First-principles data

compound & symmetry & method & volume [Å³ per atom] \\
\hline
ordered AlP₀.₅As₀.₅ & Pmm2, #25 & GFN1-xTB (tight binding) & 21.5 \\